First-principles data

Task: estimate the DFT-HSE06 result for interstitial O in 3R-MoS2 (R3m).
Answer: nearest-neighbour O–S distance, charge state 0 1.45 Å